Calculated properties

Within r2SCAN, an O atom (bonded to 2 Ga and 2 Zn; 3.72 Å from the defect) at an O vacancy with one H 3.5 Å away (charge -1; as H on metal; the missing O was bonded to 2 Ga and 1 Zn; the metals nearest to the vacant site are Ga at 1.3 Å, Ga at 1.8 Å, Zn at 2.1 Å, Ga at 3.2 Å and Ga at 3.5 Å) in amorphous Ga-Zn-O with Ga:Zn = 2:1 (remark: not checked against measurements; a learned potential made the glass; metals trap two of the electrons; without the cell's charged background, about 0.2 eV higher per unit of positive charge; with the core hole its sign may differ) is found to have an O 1s BE shift (initial state only) vs. mean O BE of the defect-free film of 0.23 eV and an initial-state O 1s core-level shift (CLS) from the same atom's binding energy in the pristine structure of -0.11 eV.
Within r2SCAN molecular dynamics, the recoil ejection of Mo from the surface of pristine Mo(100) after an uptake of 5.1 S atoms nm⁻² (kick along the outward normal to the Mo atom, which has 9 Mo-Mo and 2 Mo-S bonds to the surface and lies 1.06 Å below the highest atom, 0.79 nm² cell at 0 K, one trajectory after a recoil of 7.681 eV) is found to have a m(Mo) within the atomic spheres at t = 14.66 fs of 0.00 μB, a m(Mo) within the atomic spheres at t = 27.67 fs of 2.29 μB, a m(Mo) within the atomic spheres at t = 45.41 fs of 3.27 μB, a m(Mo) within the atomic spheres at t = 65.81 fs of 3.78 μB, a m(Mo) within the atomic spheres at t = 85.69 fs of 3.96 μB and a m(Mo) within the atomic spheres at t = 115.42 fs of 4.14 μB.
An O atom (neighbours Ga at 1.86 Å (which has 5 O), In at 2.07 Å (4 O), In at 2.16 Å (5 O); 2.78 Å from the defect) at an O vacancy (charge 0; the missing O was bonded to 3 In and 1 Ga; nearest metals Ga at 1.6 Å, In at 2.1 Å, In at 2.3 Å, In at 2.6 Å and In at 3.2 Å) in amorphous In-Ga-O with In:Ga = 1:1 was studied in r2SCAN ΔSCF (remark: not checked against measurements; a learned potential made the glass), where its ΔEB(O 1s) with respect to the pristine-film O average equals -0.15 eV.
the gas-phase ligand exchange Rh(acac)(cod) + SiH2Cl2 → RhH(cod) + SiHCl2OC(CH3)(CHC(CH3)(O)) (acac: acetylacetonate, cod: 1,5-cyclooctadiene) was studied in r2SCAN-D4 on a saddle from the learned potential OrbMol-v2 (remark: not checked against measurements; DFT didn't confirm this saddle), where its relative electronic energy ΔE of the singlet TS (separated reactants as zero) equals 106.9 kJ mol⁻¹.
Within PBEsol, the band of the N-H stretch of hydrogen-bonded NH bonded to two Si (one mode per cell) at the reacting site after the step N-H* + Si(nPr)(OMe)3 → N-Si(nPr)(OMe)2* + MeOH on β-Si3N4(0001) with 6.0 NH2/nm² and 6.0 NH/nm² (1.5 nm² cell) (remark: not checked against measurements; the product may have lower forms; rough, from few k-points) is found to have a per-cell infrared absorption intensity summed over x and y in the surface plane of 1000 km/mol.
aluminum at the Σ7 (321)[-111] symmetric tilt grain boundary in fcc iridium (one solute atom per 0.83 nm²) was studied in r2SCAN (remark: this method missed its lab check), where its E_seg,min (from a bulk Ir substitutional site, negative if bound) equals -0.08 eV.
N at the O position paired with N at the O position in bixbyite In2O3 in Ia-3 (charge +2, C2 symmetry) was studied in r2SCAN, where its bond length r(N–N) in the defect center equals 1.292 Å and its total spin magnetic moment equals 2 μB.
Ge at the La position paired with Ge at the La position in hexagonal La2O3 (charge +1, spin 1/2, about C1 symmetry, nucleus: O with 1 Ge at 1.80 Å and 3 La at 2.52 to 2.72 Å, 1.8 Å from the atom with the most spin, mean of 2 alike) was studied in DD-PBE0 on HSE06 geometries (remark: this charge is never the stable one), where its ¹⁷O Fermi contact term equals -40.3 MHz, its A_dip(¹⁷O) (A∥ = A_iso + 2A_dip) equals -16.7 MHz, its oxygen-17 quadrupole coupling constant (QCC) equals -5.17 MHz and its Voronoi spin population of the atom equals 0.097 electrons.
Within r2SCAN, an O atom (bonded to 2 In, 1 Ga and 1 Zn at 2.00 to 2.32 Å) in amorphous 1:4:1 indium-gallium-zinc oxide (defect-free, quenched sample 7) (remark: such values missed their lab check; a learned potential made the glass; the sign means little, as η is near 1) is found to have a C_Q(¹⁷O) of -2.91 MHz and an EFG asymmetry parameter η of 0.90.
Within r2SCAN, diffusion of the interstitial F along the coincidence interface of C54 TiSi2(001) with Si-terminated 3C-SiC(111) (matched at 3:7 surface cells, rotated by 10.7°, SiC strained by 1.6% and 1%, with a the shortest axis and c the longest) (remark: this method missed its lab check; an idealized interface; some host atoms leave their sites in the lowest form) is found to have an activation energy for migration along [110] of 1.66 eV, an in-plane diffusion barrier normal to [110] of 1.66 eV, an excess migration barrier over bulk for the easiest direction of 1.31 eV and a migration barrier in the easiest direction minus the bulk's, plus the segregation energy of -0.88 eV.
Within ωB97M-V/SMD//B3LYP-D4, the aqueous cleavage of the Ge-H bond of Ge(GeH3)3-H (a cluster model of germanium) by acid hydrolysis with H3O⁺ (3 further explicit waters, etchant at 1 mol/L, direct path with no adduct) (remark: this method missed its lab check) is found to have an E_elec(RC) rel. to isolated reactants of -27.8 kJ mol⁻¹, a ΔEel of the TS relative to the separated reactants, concerted Ge-O formation, Ge-H breaking and 2 H transfers of 86.5 kJ mol⁻¹ and an electronic energy of the post-reaction complex with respect to the separated reactants of -13.1 kJ mol⁻¹.
A Zn atom (bonded to 3 O at 1.98 to 2.23 Å and 1 Ga at 2.56 Å; 1.5 Å from the defect's centre; 6.5 Å into the amorphous InGa3Zn2O8 from the interface) at an O vacancy (charge 0; 6.5 Å into the amorphous InGa3Zn2O8 from the interface) in a stack of a-Al2O3 on a-InGa3Zn2O8 was studied in HSE06 ΔSCF (remark: atoms' shifts narrowly missed their lab check; one small model of the interface), where its Zn 2p chemical shift from the average binding energy in the bulk-like region of the amorphous InGa3Zn2O8 in the absence of the defect equals 0.06 eV.